HSE06 run on ZnInAlSe4 (space group I-4) finished: E_f = -0.86 eV atom⁻¹
r2SCAN+U run on NiMnTeO6 (space group P-42_1m) finished: E_f = -1.40 eV atom⁻¹
r2SCAN run on YbSbO4 (space group P2/c) finished: E_f = -2.41 eV atom⁻¹
r2SCAN run on LiSr4CuO4(CO3)2 (space group I-42m) finished: E_f = -2.35 eV atom⁻¹
r2SCAN run on MnPd3 (space group P6_3/mmc) finished: E_f = -0.34 eV atom⁻¹
r2SCAN+U run on Ag2AlCrO4 (space group P-3m1) finished: E_f = -1.95 eV atom⁻¹
r2SCAN run on BaSrF4 (space group Pmn2_1) finished: E_f = -4.17 eV atom⁻¹
r2SCAN run on Ba2TiVO6 (space group P4/mmm) finished: E_f = -3.17 eV atom⁻¹
r2SCAN+rVV10 run on AgPbF6 (space group P-1) finished: E_f = -1.80 eV atom⁻¹
r2SCAN+rVV10 run on BP2 (space group Cmc21) finished: E_f = -0.29 eV atom⁻¹
r2SCAN run on LaBeSi (space group P6_3/mmc) finished: E_f = -0.61 eV atom⁻¹
r2SCAN run on LiCuFeF6 (space group C2) finished: E_f = -2.43 eV atom⁻¹
r2SCAN run on KCdP (space group P6_3/mmc) finished: E_f = -0.48 eV atom⁻¹
r2SCAN run on CeNi4Si (space group Cmmm) finished: E_f = -0.56 eV atom⁻¹
r2SCAN run on SrBiFe2O6 (space group R-3) finished: E_f = -1.85 eV atom⁻¹
r2SCAN run on CoAlSi (space group I4/mmm) finished: E_f = -0.32 eV atom⁻¹